Simulation summary

Fe5WSi4, (110) film, about 8 Å thick (on the ordered crystal's own axes), with Co for the outermost Fe
functional: r2SCAN
density of states within about 0.2 eV of the Fermi energy: 0.527 states/eV per atom